Calculated properties

| crystal | symmetry | functional | compression modulus [GPa] |
|---|---|---|---|
| ZnCdAl<sub>2</sub>As<sub>2</sub>O<sub>2</sub> | P2<sub>1</sub>, no. 4 | PBEsol0 | 87 |
| KNa2TlBr2Cl2 | P2/m | HSE03 | 19 |
| Rb<sub>2</sub>KPdF<sub>6</sub> | I4/m, no. 87 | PET-MAD-S 1.6 (machine-learned potential) | 39 |
| AuAgIn<sub>3</sub>Sn | Pmm2, no. 25 | PBEsol | 67 |
| Ta<sub>2</sub>GeSi<sub>3</sub> | P4/nmm, no. 129 | PET-OMAD-S (machine-learned potential) | 168 |
| half-Heusler TiPdGe | - | PBEsol | 150 |
| Mo2RuNi | I4/mmm | PET-OMat-S (machine-learned potential) | 254 |
| Ag10PtAu | Fmmm | PET-OMat-S (machine-learned potential) | 98 |
| KLaTi<sub>2</sub>O<sub>6</sub> | C2/m, no. 12 | PBEsol | 102 |
| Mg<sub>2</sub>Sc<sub>3</sub>AlO<sub>8</sub> | R-3m, no. 166 | MACE-MPA-0 (machine-learned potential) | 156 |
| LiYPtSn | F-43m | PET-OMat-S+D3(BJ) (machine-learned potential) | 105 |
| triclinic AgCuTe4O10 | P-1 | rVV10 | 45 |
| BaCaIr2N2 | P-4m2 | PBEsol | 121 |
| InAl<sub>3</sub>P<sub>2</sub>Sb<sub>2</sub> | P-4m2, no. 115 | PBEsol | 63 |
| MnCuFe<sub>2</sub>Pt<sub>2</sub>Ni<sub>6</sub> | I4mm, no. 107 | PBEsol | 212 |
| TiV<sub>2</sub>Mo<sub>9</sub> | Immm, no. 71 | PBEsol | 254 |